Simulation summary

elemental silver in Fm-3m, isolated 1.42 nm thick (111) slab, 6 atomic layers, 300 K, current along [10-1] by r2SCAN (remark: not checked against measurements) -> ballistic-limit G/W 16.7 G₀/nm, area-specific ballistic conductance G_bal/A 0.912 ×10¹⁵ S/m², ballistic conductance per unit area normalised by its bulk value 1.01, conductivity relative to bulk at the same constant relaxation time 0.965
cobalt monosilicide in P213, isolated 0.44 nm thick (100) slab, 8 atomic layers, both faces Co/Si-terminated and cut 1.32 Å above the next Co/Si layer, 300 K, current along the more conductive in-plane <100> axis by RPBE on rescaled r²SCAN geometries (remark: not checked against measurements; functionals differ widely on its moments) -> Sharvin conductance per unit width with E_F shifted by -0.2 eV 2.58 G₀/nm, Sharvin conductance per unit width with E_F shifted by -0.1 eV 2.93 G₀/nm, Sharvin conductance per unit width with E_F shifted by +0.1 eV 3.22 G₀/nm, Sharvin conductance per unit width with E_F shifted by +0.2 eV 3.07 G₀/nm
cobalt disilicide in Fm-3m, isolated 1.23 nm thick (111) slab, 12 atomic layers, both faces Si-terminated and cut 0.77 Å above the next Co layer, with 8.2 H atoms/nm² adsorbed in an ordered layer on the top face, 300 K, current along [1-21] by RPBE on rescaled r²SCAN geometries (remark: not checked against measurements) -> Sharvin conductance per unit width with E_F shifted by -0.2 eV 10.9 G₀/nm, Sharvin conductance per unit width with E_F shifted by -0.1 eV 11.6 G₀/nm, Sharvin conductance per unit width with E_F shifted by +0.1 eV 10.3 G₀/nm, Sharvin conductance per unit width with E_F shifted by +0.2 eV 9.89 G₀/nm
moly disilicide in I4/mmm, isolated 0.39 nm thick (001) slab, 3 atomic layers, both faces Si-terminated and cut 1.29 Å above the next Mo layer, 300 K, current along [110] by r2SCAN (remark: not checked against measurements; the relaxation wasn't fully converged; magnetic here, unlike the bulk, perhaps spuriously; functionals differ widely on its moments) -> ballistic-limit G/W 5.22 G₀/nm, area-specific ballistic conductance G_bal/A 1.03 ×10¹⁵ S/m², ballistic conductance per unit area normalised by its bulk value 9.19, conductivity relative to bulk at the same constant relaxation time 9.64, percentage of ballistic conductance carried by majority-spin electrons 38 %
nickel monoaluminide in Pm-3m, isolated 3.04 nm thick (110) slab, 15 atomic layers, with 8.6 O atoms/nm² adsorbed in an ordered layer on the top face, 300 K, current along [1-10] by PBEsol on rescaled r²SCAN geometries (remark: not checked against measurements) -> ballistic-limit G/W 24.5 G₀/nm, area-specific ballistic conductance G_bal/A 0.626 ×10¹⁵ S/m², ballistic conductance per unit area normalised by its bulk value 0.607, conductivity relative to bulk at the same constant relaxation time 0.457, ballistic conductance ratio G/G_clean (same crystallographic direction) 0.690
Mo in Im-3m, free-standing 4.01 nm thick (110) film, 18 atomic layers, 300 K, current along [1-1-1] by RPBE on rescaled r²SCAN geometries (remark: not checked against measurements) -> ballistic-limit G/W 64.4 G₀/nm, area-specific ballistic conductance G_bal/A 1.23 ×10¹⁵ S/m², ballistic conductance per unit area normalised by its bulk value 1.01, conductivity relative to bulk at the same constant relaxation time 0.904
MoP in P-6m2, free-standing 0.8 nm thick (0001) film, 5 atomic layers, both faces Mo-terminated, with 5.5 O atoms/nm² adsorbed in an ordered layer on the top face, 300 K, current along [11-20] by PBEsol + non-self-consistent spin-orbit coupling on rescaled r²SCAN geometries (remark: not checked against measurements) -> Sharvin conductance per unit width with E_F shifted by -0.2 eV 7.60 G₀/nm, Sharvin conductance per unit width with E_F shifted by -0.1 eV 7.15 G₀/nm, Sharvin conductance per unit width with E_F shifted by +0.1 eV 5.16 G₀/nm, Sharvin conductance per unit width with E_F shifted by +0.2 eV 4.55 G₀/nm
platinum in Fm-3m, isolated 1.76 nm thick (100) slab, 9 atomic layers, 300 K, current along [011] by r²SCAN on rescaled PBEsol geometries (remark: not checked against measurements) -> ballistic-limit G/W 36.6 G₀/nm, area-specific ballistic conductance G_bal/A 1.60 ×10¹⁵ S/m², ballistic conductance per unit area normalised by its bulk value 0.786, conductivity relative to bulk at the same constant relaxation time 0.564
ruthenium monoaluminide in Pm-3m, isolated 1.04 nm thick (100) slab, 7 atomic layers, both faces Al-terminated, with 5.6 H atoms/nm² adsorbed in an ordered layer on the top face, 300 K, current along [010] by PBEsol on rescaled r²SCAN geometries (remark: not checked against measurements) -> Sharvin conductance per unit width with E_F shifted by -0.2 eV 12.0 G₀/nm, Sharvin conductance per unit width with E_F shifted by -0.1 eV 11.7 G₀/nm, Sharvin conductance per unit width with E_F shifted by +0.1 eV 8.98 G₀/nm, Sharvin conductance per unit width with E_F shifted by +0.2 eV 7.84 G₀/nm
Pd2Si in P-62m, free-standing 0.56 nm thick (10-10) film, 7 atomic layers, both faces Pd-terminated and cut 0.34 Å above the next Si layer, 300 K, current along [1-210] by r2SCAN (remark: not checked against measurements) -> Sharvin conductance per unit width with E_F shifted by -0.2 eV 3.51 G₀/nm, Sharvin conductance per unit width with E_F shifted by -0.1 eV 3.04 G₀/nm, Sharvin conductance per unit width with E_F shifted by +0.1 eV 2.11 G₀/nm, Sharvin conductance per unit width with E_F shifted by +0.2 eV 2.07 G₀/nm
WSi2 in I4/mmm, free-standing 0.59 nm thick (101) film, 6 atomic layers, both faces Si-terminated and cut 0.99 Å above the next W layer, 300 K, current along [010] by RPBE on rescaled r²SCAN geometries (remark: not checked against measurements) -> ballistic-limit G/W 6.62 G₀/nm, area-specific ballistic conductance G_bal/A 0.855 ×10¹⁵ S/m², ballistic conductance per unit area normalised by its bulk value 6.53, conductivity relative to bulk at the same constant relaxation time 3.39
ruthenium metal in P63/mmc, isolated 2.99 nm thick (0001) slab, 14 atomic layers, 300 K, current along [11-20] by PBEsol on rescaled r²SCAN geometries (remark: not checked against measurements) -> Sharvin conductance per unit width with E_F shifted by -0.2 eV 56.5 G₀/nm, Sharvin conductance per unit width with E_F shifted by -0.1 eV 56.3 G₀/nm, Sharvin conductance per unit width with E_F shifted by +0.1 eV 59.2 G₀/nm, Sharvin conductance per unit width with E_F shifted by +0.2 eV 59.5 G₀/nm
scandium trialuminide in Pm-3m, isolated 0.71 nm thick (111) slab, 3 atomic layers, with 3.5 H atoms/nm² adsorbed in an ordered layer on the top face, 300 K, current along [1-21] by RPBE on rescaled r²SCAN geometries (remark: not checked against measurements) -> ballistic-limit G/W 3.30 G₀/nm, area-specific ballistic conductance G_bal/A 0.357 ×10¹⁵ S/m², ballistic conductance per unit area normalised by its bulk value 0.642, conductivity relative to bulk at the same constant relaxation time 0.352, ballistic conductance ratio G/G_clean (same crystallographic direction) 1.02
cobalt monoaluminide in Pm-3m, isolated 1.27 nm thick (100) slab, 9 atomic layers, both faces Al-terminated, 300 K, current along [011] by PBEsol (remark: not checked against measurements) -> Sharvin conductance per unit width with E_F shifted by -0.2 eV 9.08 G₀/nm, Sharvin conductance per unit width with E_F shifted by -0.1 eV 8.97 G₀/nm, Sharvin conductance per unit width with E_F shifted by +0.1 eV 11.8 G₀/nm, Sharvin conductance per unit width with E_F shifted by +0.2 eV 14.3 G₀/nm
titanium disilicide in Fddd, isolated 1.07 nm thick (001) slab, with a the shortest axis and c the longest, 5 atomic layers, with 5.1 H atoms/nm² adsorbed in an ordered layer on the top face, 300 K, current along [100] by PBEsol on rescaled r²SCAN geometries (remark: not checked against measurements) -> ballistic-limit G/W 5.52 G₀/nm, area-specific ballistic conductance G_bal/A 0.403 ×10¹⁵ S/m², ballistic conductance per unit area normalised by its bulk value 0.599, conductivity relative to bulk at the same constant relaxation time 0.388
niobium monoarsenide in I41md, isolated 1.77 nm thick (001) slab, 12 atomic layers, unlike faces with the top one Nb-terminated, with 8.3 F atoms/nm² adsorbed in an ordered layer on the top face, 300 K, current along the more conductive in-plane <100> axis by r2SCAN (remark: not checked against measurements) -> Sharvin conductance per unit width with E_F shifted by -0.2 eV 10.5 G₀/nm, Sharvin conductance per unit width with E_F shifted by -0.1 eV 9.56 G₀/nm, Sharvin conductance per unit width with E_F shifted by +0.1 eV 5.90 G₀/nm, Sharvin conductance per unit width with E_F shifted by +0.2 eV 4.59 G₀/nm
WC in P-6m2, free-standing 1.85 nm thick (0001) film, 13 atomic layers, both faces W-terminated, 300 K, current along [11-20] by PBEsol on rescaled r²SCAN geometries (remark: not checked against measurements) -> Sharvin conductance per unit width with E_F shifted by -0.2 eV 10.6 G₀/nm, Sharvin conductance per unit width with E_F shifted by -0.1 eV 9.99 G₀/nm, Sharvin conductance per unit width with E_F shifted by +0.1 eV 7.91 G₀/nm, Sharvin conductance per unit width with E_F shifted by +0.2 eV 7.55 G₀/nm
rhodium aluminide in Pm-3m, isolated 1.05 nm thick (110) slab, 5 atomic layers, 300 K, current along [1-10] by PBEsol on rescaled r²SCAN geometries (remark: not checked against measurements) -> ballistic-limit G/W 5.27 G₀/nm, area-specific ballistic conductance G_bal/A 0.389 ×10¹⁵ S/m², ballistic conductance per unit area normalised by its bulk value 0.920, conductivity relative to bulk at the same constant relaxation time 0.810
PtAl in P213, free-standing 2.93 nm thick (100) film, 24 atomic layers, both faces Al/Pt-terminated and cut 0.92 Å above the next Al/Pt layer, 300 K, current along the less conductive in-plane <100> axis by RPBE on rescaled r²SCAN geometries (remark: not checked against measurements) -> Sharvin conductance per unit width with E_F shifted by -0.2 eV 11.8 G₀/nm, Sharvin conductance per unit width with E_F shifted by -0.1 eV 8.63 G₀/nm, Sharvin conductance per unit width with E_F shifted by +0.1 eV 6.95 G₀/nm, Sharvin conductance per unit width with E_F shifted by +0.2 eV 7.45 G₀/nm
platinum monosilicide in Pnma, isolated 1.08 nm thick (010) slab, 6 atomic layers, 300 K, current along [100] by RPBE on rescaled r²SCAN geometries (remark: not checked against measurements) -> Sharvin conductance per unit width with E_F shifted by -0.2 eV 5.37 G₀/nm, Sharvin conductance per unit width with E_F shifted by -0.1 eV 5.27 G₀/nm, Sharvin conductance per unit width with E_F shifted by +0.1 eV 5.30 G₀/nm, Sharvin conductance per unit width with E_F shifted by +0.2 eV 4.77 G₀/nm
copper in Fm-3m, isolated 5.06 nm thick (110) slab, 40 atomic layers, 300 K, current along [1-10] by RPBE on rescaled r²SCAN geometries (remark: not checked against measurements) -> Sharvin conductance per unit width with E_F shifted by -0.2 eV 72.3 G₀/nm, Sharvin conductance per unit width with E_F shifted by -0.1 eV 72.6 G₀/nm, Sharvin conductance per unit width with E_F shifted by +0.1 eV 74.1 G₀/nm, Sharvin conductance per unit width with E_F shifted by +0.2 eV 74.4 G₀/nm
Rh in Fm-3m, free-standing 0.27 nm thick (110) film, 2 atomic layers, 300 K, current along [001] by r2SCAN (remark: not checked against measurements) -> Sharvin conductance per unit width with E_F shifted by -0.2 eV 4.38 G₀/nm, Sharvin conductance per unit width with E_F shifted by -0.1 eV 4.51 G₀/nm, Sharvin conductance per unit width with E_F shifted by +0.1 eV 5.60 G₀/nm, Sharvin conductance per unit width with E_F shifted by +0.2 eV 6.23 G₀/nm
iridium in Fm-3m, isolated 4.04 nm thick (100) slab, 21 atomic layers, 300 K, current along [011] by r2SCAN (remark: not checked against measurements; a lower magnetic state may have been missed) -> Sharvin conductance per unit width with E_F shifted by -0.2 eV 84.7 G₀/nm, Sharvin conductance per unit width with E_F shifted by -0.1 eV 85.7 G₀/nm, Sharvin conductance per unit width with E_F shifted by +0.1 eV 89.5 G₀/nm, Sharvin conductance per unit width with E_F shifted by +0.2 eV 91.0 G₀/nm
IrAl in Pm-3m, isolated 3.03 nm thick (111) slab, 35 atomic layers, both faces Al-terminated, 300 K, current along [10-1] by PBEsol on rescaled r²SCAN geometries (remark: not checked against measurements) -> Sharvin conductance per unit width with E_F shifted by -0.2 eV 13.8 G₀/nm, Sharvin conductance per unit width with E_F shifted by -0.1 eV 12.2 G₀/nm, Sharvin conductance per unit width with E_F shifted by +0.1 eV 11.7 G₀/nm, Sharvin conductance per unit width with E_F shifted by +0.2 eV 11.9 G₀/nm